First-principles data

At the r2SCAN level, a palladium dopant on a zinc site in O1 Zn1 (most favourable atomic arrangement for each defect charge) (remark: not checked against measurements) shows a relaxation volume at charge +1, Fermi level at the top of the valence band of 7.1 Å³, a relaxation volume of the defect with charge +1, electron chemical potential at the CBM of 8.7 Å³, a ∂E^f/∂ε_biax, (001) plane, tensile ε > 0, q = +1, EF = VBM of -82 meV/% and a ∂E_form/∂ε for [100] uniaxial loading with free lateral relaxation, tensile strain positive, charge +1, Fermi energy at the VBM of -21 meV/%.

According to HSE06, a vacancy–vacancy defect pair (V_Cd–V_Te) in Cd1 Te1 (most favourable atomic arrangement for each defect charge) (remark: not checked against measurements) has a relaxation volume in charge state 0 of -2.1 Å³, a biaxial strain coefficient of the formation energy, (001) plane, tensile strain positive, charge state q = 0 of 4 meV/%, a lowest slope of formation energy vs. tensile strain among defect orientations, uniaxial stress along [110], charge 0 of -3 meV/% and a strain sensitivity of the defect formation energy under [110] uniaxial tensile stress, signed maximum over orientations (q = 0) of 6 meV/%.

According to HSE06, a fluorine–vacancy defect pair (F_O–V_O) in cubic Sc2O3 (Ia-3) (minimum-energy geometry along the jump path) (remark: a rival form or path lies close; not checked against measurements) has a relaxation volume at charge +1, Fermi level at the top of the valence band of 0.8 Å³ and a relaxation volume of the defect with charge +1, electron chemical potential at the CBM of 2.1 Å³.

According to HSE06, a beryllium–vacancy defect pair (Be_In–V_P) in In1 P1 (most favourable atomic arrangement for each defect charge) has a relaxation volume in charge state 0 of -28.5 Å³, a lowest (most negative or least positive) strain derivative of the formation energy among defect orientations, (001) biaxial tension, q = 0 of 93 meV/%, a maximum dE_f/dε over defect orientations for biaxial tensile strain in the (001) plane, charge state 0 of 156 meV/%, a lowest slope of formation energy vs. tensile strain among defect orientations, uniaxial stress along [110], charge 0 of 17 meV/% and a strain sensitivity of the defect formation energy under [110] uniaxial tensile stress, signed maximum over orientations (q = 0) of 138 meV/%.

According to r2SCAN, interstitial N next to a vacancy of Al in Al3Zr (I4/mmm) (vacancy on the 4c Al site, D023 structure) has an Ω_rel (supercell size: 200 sites) of 2.1 Å³, a minimum interatomic distance between the defect atom and Al of 1.93 Å, a distance from the N defect atom to the center of the vacant site of 2.10 Å and a Bader net charge of the nitrogen atom forming the defect of -2.46 e.

According to DD-r2SCAN, Y on Al's site next to Zn on Al's site in alpha-Al2O3 (R-3c) (in its lowest form at each charge) (remark: not checked against measurements) has a relaxation volume in charge state 0 of 17.8 Å³.

According to HSE06, a fluorine–niobium defect pair (F_O–Nb_Hf) in monoclinic HfO2 (P2_1/c) (most favourable atomic arrangement for each defect charge) (remark: not checked against measurements) has a relaxation volume at charge +1, Fermi level at the top of the valence band of -1.3 Å³ and a relaxation volume of the defect with charge +1, electron chemical potential at the CBM of -1.2 Å³.

At the DD-r2SCAN level, Ga on Mg's site next to a vacancy of O in MgO (Fm-3m) (in its lowest form at each charge) (remark: not checked against measurements) shows a relaxation volume at charge +1, Fermi level at the top of the valence band of 0.8 Å³, a relaxation volume of the defect with charge +1, electron chemical potential at the CBM of 11.2 Å³, a minimum dE_f/dε over defect orientations for biaxial tensile strain in the (001) plane, q = +1, EF at the VBM of -50 meV/%, a max. slope of formation energy vs. (001) biaxial tensile strain across orientational variants of the defect, q = +1, EF = VBM of 5 meV/%, a lowest slope of formation energy vs. tensile strain among defect orientations, uniaxial stress along [110], charge +1, Fermi level at the valence band maximum of -24 meV/% and a max. dE_f/dε over orientations (uniaxial stress ∥ [110], tensile ε > 0, q = +1, EF = E_VBM) of 2 meV/%.

At the HSEsol level, a fluorine–vacancy defect pair (F_O–V_La) in rhombohedral LaAlO3 (R-3c) (most favourable atomic arrangement for each defect charge) (remark: rough, as the host's stress is far from linear; not checked against measurements) shows a relaxation volume at charge -2, Fermi level at the top of the valence band of -0.4 Å³, a relaxation volume of the defect with charge -2, electron chemical potential at the CBM of 3.2 Å³, a ∂E^f/∂ε_biax, (001) plane, tensile ε > 0, q = -2, EF = VBM of 87 meV/%, a lowest slope of formation energy vs. tensile strain among defect orientations, uniaxial stress along [100], charge -2, Fermi level at the valence band maximum of -63 meV/% and a max. dE_f/dε over orientations (uniaxial stress ∥ [100], tensile ε > 0, q = -2, EF = E_VBM) of 56 meV/%.

At the HSE06 level, F on O's site next to Ge on Y's site in cubic Y2O3 (Ia-3) (in its lowest form at each charge) (remark: not checked against measurements) shows a relaxation volume at charge +2, Fermi level at the top of the valence band of -8.4 Å³, a relaxation volume of the defect with charge +2, electron chemical potential at the CBM of 0.8 Å³, a minimum dE_f/dε over defect orientations for biaxial tensile strain in the (001) plane, q = +2, EF at the VBM of 55 meV/%, a max. slope of formation energy vs. (001) biaxial tensile strain across orientational variants of the defect, q = +2, EF = VBM of 94 meV/%, a lowest slope of formation energy vs. tensile strain among defect orientations, uniaxial stress along [110], charge +2, Fermi level at the valence band maximum of 4 meV/% and a max. dE_f/dε over orientations (uniaxial stress ∥ [110], tensile ε > 0, q = +2, EF = E_VBM) of 46 meV/%.

According to PBEsol, a rhenium–vacancy defect pair (Re_Au–V_Au) in Au (minimum-energy geometry along the jump path) (remark: this method missed its lab check) has a relaxation volume of -9.2 Å³.

According to HSE06, Te on P's site next to a vacancy of P in zinc-blende GaP (F-43m) (in its lowest form at each charge) (remark: not checked against measurements) has a relaxation volume at charge +2, Fermi level at the top of the valence band of 12.2 Å³, a relaxation volume of the defect with charge +2, electron chemical potential at the CBM of 5.8 Å³, a minimum dE_f/dε over defect orientations for biaxial tensile strain in the (001) plane, q = +2, EF at the VBM of -101 meV/%, a max. slope of formation energy vs. (001) biaxial tensile strain across orientational variants of the defect, q = +2, EF = VBM of -27 meV/%, a lowest slope of formation energy vs. tensile strain among defect orientations, uniaxial stress along [110], charge +2, Fermi level at the valence band maximum of -64 meV/% and a max. dE_f/dε over orientations (uniaxial stress ∥ [110], tensile ε > 0, q = +2, EF = E_VBM) of 37 meV/%.

At the r2SCAN level, a germanium–lithium defect pair (Ge_Al–Li_Al) in Al1 N1 (most favourable atomic arrangement for each defect charge) (remark: the spin is unsure; not checked against measurements) shows a relaxation volume at charge +1, Fermi level at the top of the valence band of 4.4 Å³, a relaxation volume of the defect with charge +1, electron chemical potential at the CBM of 11.2 Å³, a ∂E^f/∂ε_biax, (001) plane, tensile ε > 0, q = +1, EF = VBM of -11 meV/%, a lowest slope of formation energy vs. tensile strain among defect orientations, uniaxial stress along [100], charge +1, Fermi level at the valence band maximum of -23 meV/% and a max. dE_f/dε over orientations (uniaxial stress ∥ [100], tensile ε > 0, q = +1, EF = E_VBM) of 24 meV/%.

At the HSE06 level, a silicon–silicon defect pair (Si_Zr–Si_Zr) in m-ZrO2 (most favourable atomic arrangement for each defect charge) (remark: not checked against measurements) shows a relaxation volume at charge +1, Fermi level at the top of the valence band of -6.8 Å³ and a relaxation volume of the defect with charge +1, electron chemical potential at the CBM of -7.4 Å³.

According to DD-r2SCAN, a silicon–silicon defect pair (Si_B–Si_B) in cubic BAs (F-43m) (most favourable atomic arrangement for each defect charge) (remark: the pair may not be bound; not checked against measurements) has a relaxation volume at charge +2, Fermi level at the top of the valence band of 28.4 Å³, a relaxation volume of the defect with charge +2, electron chemical potential at the CBM of 26.3 Å³, a minimum dE_f/dε over defect orientations for biaxial tensile strain in the (001) plane, q = +2, EF at the VBM of -399 meV/%, a max. slope of formation energy vs. (001) biaxial tensile strain across orientational variants of the defect, q = +2, EF = VBM of -387 meV/%, a lowest slope of formation energy vs. tensile strain among defect orientations, uniaxial stress along [110], charge +2, Fermi level at the valence band maximum of -199 meV/% and a max. dE_f/dε over orientations (uniaxial stress ∥ [110], tensile ε > 0, q = +2, EF = E_VBM) of -182 meV/%.

At the r2SCAN level, boron at an interstitial site in N1 V2 (P-31m) (most favorable site, B coordination: 6 V + 1 N, host N off-lattice) (remark: rough, from a coarse k-mesh) shows a relaxation volume of 6.5 Å³.

At the HSE06 level, an arsenic–iron defect pair (As_N–Fe_Ga) in Ga1 N1 (most favourable atomic arrangement for each defect charge) (remark: not checked against measurements) shows a relaxation volume at charge +1, Fermi level at the top of the valence band of 15.9 Å³, a relaxation volume of the defect with charge +1, electron chemical potential at the CBM of 22.0 Å³, a ∂E^f/∂ε_biax, (001) plane, tensile ε > 0, q = +1, EF = VBM of -430 meV/% and a ∂E_form/∂ε for [100] uniaxial loading with free lateral relaxation, tensile strain positive, charge +1, Fermi energy at the VBM of -146 meV/%.

At the r2SCAN level, vacancy-trapped phosphorus in Pd (Fm-3m) (P at a site neighboring 8 Pd) (remark: run without spin, though r2SCAN would give the crystal moments; rough, from a coarse k-mesh) shows a relaxation volume of -0.3 Å³.

According to HSE06, Al on Hf's site next to Ti on Hf's site in HfZrO4 (Pc) (an ordered alloy, in its lowest form at each charge) (remark: not checked against measurements) has a relaxation volume at charge -1, Fermi level at the top of the valence band of -4.6 Å³, a relaxation volume of the defect with charge -1, electron chemical potential at the CBM of -6.3 Å³, a ∂E^f/∂ε_biax, (001) plane, tensile ε > 0, q = -1, EF = VBM of 44 meV/% and a ∂E_form/∂ε for [100] uniaxial loading with free lateral relaxation, tensile strain positive, charge -1, Fermi energy at the VBM of -37 meV/%.

According to HSE06, a bismuth–zinc defect pair (Bi_Si–Zn_Si) in Si (most favourable atomic arrangement for each defect charge) has a relaxation volume at charge -1, Fermi level at the top of the valence band of 16.5 Å³, a relaxation volume of the defect with charge -1, electron chemical potential at the CBM of 19.4 Å³, a ∂E^f/∂ε_biax, (001) plane, tensile ε > 0, q = -1, EF = VBM of -127 meV/%, a lowest slope of formation energy vs. tensile strain among defect orientations, uniaxial stress along [110], charge -1, Fermi level at the valence band maximum of -65 meV/% and a max. dE_f/dε over orientations (uniaxial stress ∥ [110], tensile ε > 0, q = -1, EF = E_VBM) of -54 meV/%.

According to r2SCAN, N_i migration in Ir1 O2 (P4_2/mnm) (kick-out configuration with N in place of O at the energy minimum, taken at the highest saddle for 3D migration, with 2 O and 2 Ir around N) (remark: rough, from a coarse k-mesh) has a relaxation volume of 5.3 Å³.

According to PBEsol, a tantalum–vacancy defect pair (Ta_W–V_W) in W (minimum-energy geometry along the jump path) (remark: this method missed its lab check) has a relaxation volume of -3.9 Å³.

According to r2SCAN, an aluminum–gallium defect pair (Al_Ge–Ga_Ge) in rutile GeO2 (most favourable atomic arrangement for each defect charge) (remark: the pair may not be bound; not checked against measurements) has a relaxation volume at charge -2, Fermi level at the top of the valence band of 3.7 Å³, a relaxation volume of the defect with charge -2, electron chemical potential at the CBM of -12.8 Å³, a ∂E^f/∂ε_biax, (001) plane, tensile ε > 0, q = -2, EF = VBM of -76 meV/% and a ∂E_form/∂ε for [100] uniaxial loading with free lateral relaxation, tensile strain positive, charge -2, Fermi energy at the VBM of -20 meV/%.

At the HSE06 level, Be on Si's site next to Ga on Si's site in 4H-SiC (P63mc) (in its lowest form at each charge) (remark: the spin is unsure; not checked against measurements) shows a relaxation volume in charge state 0 of 3.5 Å³, a biaxial strain coefficient of the formation energy, (001) plane, tensile strain positive, charge state q = 0 of -4 meV/%, a lowest slope of formation energy vs. tensile strain among defect orientations, uniaxial stress along [100], charge 0 of -45 meV/% and a strain sensitivity of the defect formation energy under [100] uniaxial tensile stress, signed maximum over orientations (q = 0) of 77 meV/%.